DFT results

DFT (r2SCAN) run on CdHgSe2 [P4/mmm], started as P4/mmm finished: DOS within ~0.2 eV of EF = 0.297 states/eV per atom, average vF = 5.398 10⁵ m/s